DFT results

With DFT-LDA, we obtain for a (11-20)-oriented surface of InGaAlP3 [P3m1] (thickness t = 5.9 Å) (remark: doubtful: it includes the strain energy of another functional's geometry) a surface energy of 0.96 J/m2.
Calculations on a (110)-oriented surface of tetragonal AgGaS2 (thickness t = 5.9 Å) with PET-OMAD-S (machine-learned potential) yield a surface energy of 0.42 J/m2.
Calculations on the (100) surface of ZrTiGeSi3 [C2] (4.3 Å film) with DFT (PBEsol) yield a surface energy of 1.63 J/m2.
Calculations on a (11-20)-oriented surface of In2GaAlP4 [P3m1] (thickness t = 4.0 Å) with DFT (PBE) yield a surface energy of 0.48 J/m2.
Calculations on the (110) surface of SnGeO4 [I41md] (9.4 Å film) with rigid-ion Morse (force field) yield a surface energy of 1.96 J/m2.
With PET-OMat-S (machine-learned potential), we obtain for a (100)-oriented surface of Nb3V [Pmma] (thickness t = 9.6 Å) a surface energy of 2.17 J/m2.
Calculations on a (001)-oriented surface of LiAlO2 [P41212] (thickness t = 7.9 Å) with WC (remark: doubtful: it includes the strain energy of another functional's geometry) yield a surface energy of 1.65 J/m2.
With RPBE, we obtain for a (001)-oriented surface of fcc Yb (thickness t = 5.4 Å) (remark: doubtful: it includes the strain energy of another functional's geometry) a surface energy of 0.49 J/m2.
Calculations on a (10-10)-oriented surface of PtSb2 [P-3m1] (thickness t = 3.5 Å) with r2SCAN meta-GGA (remark: doubtful: it includes the strain energy of another functional's geometry) yield a surface energy of 0.65 J/m2.
With DFT (PBEsol), we obtain for a (11-20)-oriented surface of SnGeSeTe [R3m] (thickness t = 6.3 Å) a surface energy of 0.44 J/m2.
Calculations on the (100) surface of GaAl4As5 [Imm2] (8.1 Å film) with r2SCAN meta-GGA (remark: doubtful: it includes the strain energy of another functional's geometry) yield a surface energy of 0.83 J/m2.
With PET-OMAD-S (machine-learned potential), we obtain for a (010)-oriented surface of TiPtSiGe [Pmc21] (thickness t = 6.5 Å) a surface energy of 1.60 J/m2.